First-principles data

Q: What does rev-vdW-DF2 give for the SiF4* → SiF3* + F* step on the Si-terminated IrSi(011) slab (axes b < a < c)?
A: The Si-F distance in the transition state (breaking bond) is 1.70 Å, the magnitude of the transition state's imaginary frequency (rigid slab) is 121 cm-1, the net Bader charge on the adsorbate in the transition state is -0.34 e and the zero-point correction to the forward barrier is -0.03 eV.

Q: What does ωB97M-V/C-PCM//B3LYP-D4 give for the reaction of the OH⁻ ion with Ge(SiH3)F2-H (a cluster model of SiGe) in water that breaks the Ge-H bond (3 added explicit waters, c(etchant) = 1 mol/L, along the associative path) (remark: this method missed its lab check)?
A: The Gibbs energy of the first intermediate relative to the separated reactants (adduct, 25 °C) is -50.9 kJ/mol, the Gibbs energy of the second intermediate relative to the separated reactants (with the bond broken and a new group on the center, 25 °C) is 61.3 kJ/mol, the Gibbs energy of the third transition state relative to the separated reactants (H transfer, 25 °C) is 67.0 kJ/mol and the Gibbs energy of the product complex relative to the separated reactants (25 °C) is -84.8 kJ/mol.

Task: estimate the PBEsol result for Nb_Ir at the 1/2⟨110⟩ edge dislocation in Ir (Fm-3m, no. 225) (b = 1/2⟨110⟩, line direction ⟨112⟩, slip plane (111), defect spacing of 9.4 Å along the line).
Answer: distance from Nb to its nearest atom (at the core) 2.58 Å, Löwdin charge of Nb (at the core) 0.16 e, distance of its best site from the core's centre 1.3 Å and excess Voronoi volume of its best site in the clean core 5.8 %

Task: estimate the r2SCAN result for a Zn atom (bonded to 4 O; 3.77 Å from the defect) at an O vacancy (charge 0; the missing O was bonded to 3 Ga; nearest metals Ga at 1.4 Å, Ga at 1.7 Å, Ga at 2.1 Å, Ga at 3.5 Å and Ga at 3.5 Å) in amorphous oxide with a metal composition of In:Ga:Zn = 1:3:2 (remark: not checked against measurements; a learned potential made the glass; with the core hole its sign may differ).
Answer: initial-state Zn 1s binding-energy shift (relative to its element's mean in the defect-free film) -0.01 eV and initial-state Zn 1s binding-energy shift (relative to the same atom without the defect) 0.03 eV

Q: What does optB88-vdW on rev-vdW-DF2 geometries give for an ordered monolayer of the thiol C6H6S (R-SH → RS* + H*, R = phenyl, H* on a surface anion) on clean monoclinic HfO2(-111) (surface density 4.58 molecules per nm², 2 in each cell) (remark: this kind of calculation missed its lab check; such changes were mostly too negative; protons moved, so the layer isn't quite the equation's product)?
A: The change in work function on coating (the step in the vacuum level, with no band bending) is -1.14 eV.

Task: estimate the HSE06 on r2SCAN geometries result for a Zn atom (bonded to 4 O; 3.91 Å from the defect) at interstitial H (charge -1; as H on metal; nearest metals Zn at 1.6 Å, Zn at 1.7 Å, Zn at 2.7 Å, Zn at 2.8 Å and In at 2.8 Å) in amorphous In-Zn mixed oxide with a molar In-to-Zn ratio of 1:5 (remark: such values missed their lab check; a learned potential made the glass; usually not the lowest form at this charge).
Answer: quadrupole coupling C_Q of ⁶⁷Zn 22.5 MHz

Task: estimate the r2SCAN result for B3-type GaN with Y at 33.3% cation-site occupancy (fully relaxed, single Ga32Y16N48 SQS) (remark: not checked against measurements).
Answer: energy relative to the wurtzite phase 71.7 meV per formula unit

Q: What does HSE06 give for the Va_O-Va_Zn complex in ZnO (charge +2, spin 1, about Cs symmetry, nucleus: O with 3 Zn at 2.00 to 2.01 Å, with the most spin, mean of 2 alike)?
A: The principal ¹⁷O hyperfine value (smallest in size) is 35.3 MHz, the principal ¹⁷O hyperfine value (middle in size) is 35.6 MHz, the principal ¹⁷O hyperfine value (largest in size) is -151 MHz and the core-polarization part of the isotropic ¹⁷O hyperfine coupling is 53.6 MHz.